Computed values

anatase TiO2 supercell of 8 formula units with 2 Ti replaced by Al and 1 O vacancy, P-1, one SQS, σ_ij = 0 / r2SCAN+rVV10 (remark: not checked against measurements; the anatase cell is partly reconstructed) / calculated VBM–CBM gap 3.17 eV